Computed values

r2SCAN+rVV10 predicts that wurtzite GaN with Lu on 16.7% of the cation sites ((0001) film at 0% biaxial strain, one quasi-random Ga40Lu8N48 cell) (remark: this method missed its lab check) has an optical dielectric constant normal to the c-axis of 5.64 and an ε∞,∥ of 5.78.
HSE06 hybrid DFT predicts that the H interstitial complexed with a C dopant on an O site in corundum (Al₂O₃) (charge 0, spin 1/2, about C1 symmetry, nucleus: Al with 5 O at 1.84 to 2.03 Å, 1 C at 1.97 Å and 1 H at 2.11 Å, 1.97 Å from the atom with the most spin) has a ²⁷Al CQ of -8.66 MHz, an electric field gradient asymmetry parameter of 0.23, a spin-up minus spin-down electron count in the atom's Voronoi cell of 0.034 electrons, a spin-up minus spin-down s occupation in the atom's PAW sphere of 0.005 electrons, a PAW-sphere p spin population of the atom of 0.012 electrons and a d-projected spin magnetization within the atom's PAW sphere of 0.008 electrons.